Computed values

LAK predicts that Pb2SSe in Cmmm (remark: doubtful: it includes the strain energy of another functional's geometry) has an enthalpy of formation of -0.7 eV/atom.